Simulation summary

Compound; Space group; Case; Functional; Result
ZnWO4; P2/c; -1% uniaxial strain along [001]; GGA-PBEsol; computed minimum direct band gap 2.850 eV
rhombohedral MgLa2SiS6; R-3; -; GAM; "C13 29.88 GPa; C33 95.56 GPa; C44 11.35 GPa; Poisson's ratio from the Hill-averaged bulk and shear moduli 0.363; polycrystalline longitudinal sound velocity 4.404 km/s; transverse wave speed cT in a polycrystalline solid 2.043 km/s"